Computed values

| crystal | space group | case | theory | result |
|---|---|---|---|---|
| Sr2OPo | P4/nmm | +1.5% shear strain between [001] and [110] | r2SCAN+D3(BJ) | mean electronic relative permittivity 5.282; long-wavelength refractive index (mean over directions) 2.298 |
| HgZnMgO3 | P2/m | - | CAM-B3LYP+SOC | shear modulus (Hill average) 34.42 GPa; Young's modulus (Hill average) 95.23 GPa; highest zone-centre vibration of the computed cell 721.3 cm⁻¹; energy of mixing from Zn2HgO3 and Mg2HgO3 in the R-3m structure -1.683 meV/atom; Poisson's ratio (Hill average) 0.383; longitudinal speed of sound in a polycrystal 4.819 km/s |
| Zr4BN3 | Pm-3m | - | DFT-HSE06 | lowest optical phonon at the zone centre (negative if imaginary) 208.1 cm⁻¹ |
| GaAlBAs3 | P3m1 | +3% biaxial strain in the (0001) plane | DFT-HSE06 | theoretical smallest direct gap 0.762 eV |